Compound; Symmetry; Case; Theory; Remark; Result
Ga2Si2S3O3; P1; on the lattice of Al2Si2S3O3; r2SCAN; without LO-TO splitting; highest zone-center phonon 904 cm-1
HfNb3S6; R-3; -; r2SCAN; -; calculated band gap 0.68 eV
Ag4Se3; I41/amd; -; r2SCAN; without LO-TO splitting; highest zone-center phonon 248 cm-1
Cs2SrOsO6; Fm-3m; -; LDA; doubtful: it includes the strain energy of another functional's geometry; formation energy -2.02 eV/atom